Simulation summary

PmAl₃ [P6₃/mmc], elements: metals | r²SCAN | energy of the cheapest swap of two unlike atoms: 3.80 eV